Simulation summary

r²SCAN gives trigonal Y-Rh-In compound YRh<sub>3</sub>In<sub>2</sub> (P-3m1, No. 164) a volume of 17.5 Å³ per atom.